Simulation summary

Compound & Space group & System & Method & Remark & Result \\
\hline
Y4Bi3Te & I4/mmm & - & r²SCAN & - & bulk modulus 60 GPa \\
scandium digermanide & Cmmm & - & r²SCAN, for the best-conducting or the mean polarisation & above a zero of ε1 at 1.10 eV that is too damped to count & energy of the lowest plasmon for the best-conducting or the mean polarisation 16.55 eV \\
LuAl(BO3)2 & R-3 & - & HSE06 & - & static permittivity 10.4 \\
(110)-oriented Tl2Cu2SnTe4 surface & Fmm2 & - & r²SCAN+rVV10 & - & surface energy 0.33 J/m2 \\
RbSc3Se4 & P63/mmc & - & phonons alone in r²SCAN, at 300 K & - & mean free path of electrons at 300 K in r2SCAN, with any correction for spin-orbit coupling 2.1 nm; phonon-limited resistivity at 300 K in r2SCAN, with any correction for spin-orbit coupling 140.10 μΩ cm \\
Nb4Ru & R-3m & (10-17) surface & r²SCAN & - & work function 3.77 eV \\
Mg2RuSn & P63/mmc & - & r²SCAN & - & volume 19.3 Å³/atom \\
TiAl3-type TaNi3 & - & - & r²SCAN with the coupling to phonons & - & Sommerfeld coefficient γ in r2SCAN 4.01 mJ/(mol K²) \\